{"compound": "In2GaAs2Sb", "space_group": "Imm2", "system": "(100) surface, 8.8 Å film", "method": "DFT-PBE", "specific surface energy [J/m^2]": 0.44}
{"compound": "zincblende cadmium selenide", "system": "indium substituting for cadmium, 1-in-16 replacement", "method": "HSEsol", "calculated E_gap (HOMO-LUMO) [eV]": 0.000, "highest spin moment of any atom [μB]": 0.060}
{"compound": "zincblende zinc sulphide", "space_group": "F-43m, no. 216", "system": "(110) surface plane, 17.1-Å-thick slab", "experimental value": "bulk ZnS (cubic, F-43m): band gap 3.8 eV (single crystal)", "method": "HSE06@PBE", "calculated lowest direct bandgap [eV]": 3.529}
{"compound": "Ni3PdGe2Si2", "space_group": "Pm, no. 6", "system": "neutral missing palladium atom, 32-atom supercell", "method": "DFT-r2SCAN", "density of states N(E) averaged over approximately EF ± 0.4 eV [states/eV per atom]": 0.293}